{"formula": "Ga₂ZrSe₄", "sg": "P3m1", "case": "(011̄6) facet", "xc": "r²SCAN", "remark": "may be polar", "surface formation energy [J/m2]": 0.47}
{"formula": "Mg2Zn", "sg": "Ibam", "case": "(130) surface", "xc": "r²SCAN", "surface formation energy [J/m2]": 0.87}